Calculated properties

Compound	Symmetry	Case	Functional	Remark	d(Ni–Al) of the most stretched bond at tensile strain ε = 17.5% [Å]	d(Ni–Al) of the most stretched bond at tensile strain ε = 20% [Å]	d(Ni–Al) of the most stretched bond at tensile strain ε = 22.5% [Å]	d(Ni–Al) of the most stretched bond at tensile strain ε = 25% [Å]	d(Ni–Al) of the most stretched bond at tensile strain ε = 27.5% [Å]
Ni₂Al₃	P3̄m1, no. 164	D5₁₃ structure, uniaxial tension along [21̄1̄0], all other stress components relaxed	DFT (r2SCAN)	past the first instability in r2SCAN	2.793	2.839	2.886	2.935	2.982